Si diffusion step via Si(2+)–Si(3+)–O in Si(110)–SiO2 interface model B (entry 9, with Si–Si distance 2.30 Å and Si–O–Si angle 127°) | HSE06 | formation energy referenced to the atom in crystalline Si: 4.83 eV | net energy change on hopping: -0.560 eV | migration barrier height ΔE_m: 0.85 eV
O hopping along Si²⁺-O-Si⁴⁺ at a Si(111)/SiO2 interface, model E (across 10: Si-O-Si 126°) | HSE06 | formation energy referenced to the atom in crystalline Si: 4.20 eV
As diffusion step in oxygen-deficient amorphous SiO2 (one O vacancy, strain -0.1%, path Si³⁺→O→Si⁴⁺, across #1, Si-O-Si = 115°) | HSE06 (VASP, on relaxed structures, arrangements: 3, cutoff ev: 600, fock grid: Normal, force limit: 0.015) | formation energy referenced to the atom in crystalline Si: 2.46 eV